Task: estimate the DFT-HSE06 result for RbC3O3N7 (space group Pca21, No. 29).
Answer: calculated bandgap 3.4 eV

Task: estimate the DFT-HSE06 result for AgBiSnSe3 (silver bismuth tin selenide) (space group P21/m, No. 11).
Answer: calculated bandgap 1.2 eV

Q: What does DFT-HSE06 give for In3PS3 (space group Pmn21, No. 31)?
A: The calculated bandgap is 1.8 eV.

Q: What does DFT-r2SCAN give for WNi2Pt intermetallic (space group Pnma, No. 62)?
A: The calculated bandgap is 0.0 eV.

Task: estimate the DFT-HSE06 result for LiBe4P3 (lithium beryllium phosphide) (space group R-3m, No. 166).
Answer: calculated bandgap 1.4 eV

Q: What does DFT-HSE06 give for Cd2URuO8 (cadmium uranium ruthenium oxide) (space group Cmmm, No. 65)?
A: The calculated bandgap is 1.0 eV.

Task: estimate the DFT-HSE06 result for CsSrRuCl6 (cesium strontium ruthenium chloride) (space group P312, No. 149).
Answer: calculated bandgap 2.2 eV

Task: estimate the DFT-HSE06 result for MnP3O9 (space group P-1).
Answer: calculated bandgap 3.5 eV

Q: What does DFT-HSE06 give for BiCm3Sn4O14 (space group R-3m, No. 166)?
A: The calculated bandgap is 3.8 eV.

Q: What does DFT-HSE06 give for C6H3N2SBr (space group P-1, No. 2)?
A: The calculated bandgap is 3.2 eV.

Q: What does DFT-HSE06 give for KNaCo2Br8 (potassium sodium cobalt bromide) (space group P1, No. 1)?
A: The calculated bandgap is 2.1 eV.

Task: estimate the DFT-HSE06 result for MgCo2Ge2 (magnesium cobalt germanide) (space group I4/mmm, No. 139).
Answer: calculated bandgap 0.0 eV

Task: estimate the DFT-HSE06 result for MnFeAlS4 (manganese iron aluminum sulfide) (space group P4122, No. 91).
Answer: calculated bandgap 1.1 eV

Q: What does DFT-HSE06 give for Li3CeTe3 (lithium cerium telluride) (space group R-3, No. 148)?
A: The calculated bandgap is 2.6 eV.

Q: What does DFT-HSE06 give for KTiI3 (potassium titanium iodide) (space group P1, No. 1)?
A: The calculated bandgap is 2.2 eV.

Q: What does DFT-HSE06 give for In2Na2TeS6 (space group C2/m, No. 12)?
A: The calculated bandgap is 2.2 eV.

Q: What does DFT-r2SCAN give for Au4Zn2In (space group Cmcm)?
A: The calculated bandgap is 0.0 eV.

Task: estimate the DFT-HSE06 result for BaPF7 (space group P-1, No. 2).
Answer: calculated bandgap 8.7 eV

Task: estimate the DFT-r2SCAN result for Sc3Zr intermetallic (space group Imm2, No. 44).
Answer: calculated bandgap 0.0 eV

Task: estimate the r2SCAN+rVV10 result for EuCdBi2 intermetallic (space group I4/mmm, No. 139).
Answer: calculated bandgap 0.0 eV

Task: estimate the DFT-HSE06 result for Tl4Sc3US8 (thallium scandium uranium sulfide) (space group R-3m, No. 166).
Answer: calculated bandgap 0.2 eV

Task: estimate the r2SCAN+U result for UTl2Br4F2 (space group C2/m, No. 12).
Answer: calculated bandgap 2.2 eV

Task: estimate the r2SCAN+rVV10 result for C5H18Cl3N5O3RuS (space group P21).
Answer: calculated bandgap 2.1 eV

Task: estimate the DFT-HSE06 result for chalcopyrite-type LiPN2.
Answer: calculated bandgap 5.1 eV

Task: estimate the DFT-HSE06 result for LiAgSnCl4 (space group Imma).
Answer: calculated bandgap 3.8 eV

Q: What does DFT-HSE06 give for K2UCl8 (potassium uranium chloride) (space group C2/m, No. 12)?
A: The calculated bandgap is 1.5 eV.

Q: What does DFT-HSE06 give for Mg7TiH16 (magnesium titanium hydride) (space group Fm-3m, No. 225)?
A: The calculated bandgap is 0.0 eV.

Q: What does DFT-HSE06 give for CoNb2O6 (cobalt niobium oxide) (space group C2/m, No. 12)?
A: The calculated bandgap is 2.8 eV.

Task: estimate the DFT-HSE06 result for Ag2EuSiS4 (space group I222, No. 23).
Answer: calculated bandgap 1.6 eV

Q: What does DFT-r2SCAN give for La2Zn intermetallic (space group I4/mmm, No. 139)?
A: The calculated bandgap is 0.0 eV.

Task: estimate the r2SCAN+rVV10 result for CaPdBi (space group F-43m).
Answer: calculated bandgap 0.0 eV

Task: estimate the DFT-r2SCAN result for Sc4RuIr3 intermetallic (space group I4/mmm, No. 139).
Answer: calculated bandgap 0.0 eV